## La2CuFeO6 [No. 14]
hybrid DFT (HSE06) results
maximum absolute local magnetic moment on Fe (atomic-sphere integration): 3.86 Bohr magnetons
maximum absolute local magnetic moment on Cu (atomic-sphere integration): 1.00 Bohr magnetons

## Cs2Cu(CO3)2 [No. 12]
hybrid DFT (HSE06) results
maximum absolute local magnetic moment on Cu (atomic-sphere integration): 0.73 Bohr magnetons

## Sr2CeRhO6 [P21/c]
hybrid DFT (HSE06) results
maximum absolute local magnetic moment on Rh (atomic-sphere integration): 0.60 Bohr magnetons

## Cu2AlF6 [Pnnm]
hybrid DFT (HSE06) results
maximum absolute local magnetic moment on Cu (atomic-sphere integration): 0.44 Bohr magnetons